[r2SCAN ΔSCF on r2SCAN+rVV10 geometries] pristine Mo(110), surface Mo atom (bonded to 2 H and 10 Mo; level with the adsorbate-free surface's top heavy atom) beside the adsorbed product of the step H2 → H* + H* (H2 dissociates at a bond to H), θ = 0.89 nm⁻² (remark: the product may have lower forms): core-level Mo 3d5/2 binding energy (from the Fermi level, calibrated to one measured line) = 227.80 eV, core-level Mo 3d5/2 binding-energy shift (relative to the substrate's own line) = -0.09 eV, initial-state part of the Mo 3d5/2 shift (relative to the substrate's own line) = -0.02 eV, final-state (screening) part of the Mo 3d5/2 shift (relative to the substrate's own line) = -0.07 eV